Computed values

RPBE run on TaBe2B2 in I4/mmm, no. 139, compare: mixture finished: volume calculated with the RPBE functional = 8.81 Å³/atom, energy of formation E_f at the RPBE level = -0.396 eV atom⁻¹